With r2SCAN+rVV10, we obtain for N substituting for O at the head-to-tail 90° (101) domain wall in tetragonal PbTiO3 (q = -1, defect site (0.5, 0, 0.5) in the nonpolar parent cell, 89 Å² of wall per defect) (remark: not checked against measurements; the periodic cell distorts the wall's potential step; uncorrected for its images' field, which can attract the wall; a lower bound) a highest overall climb for the wall to pass the defect (easier direction) of 0.097 eV and a highest overall climb for the wall to pass the defect (harder direction) of 0.139 eV.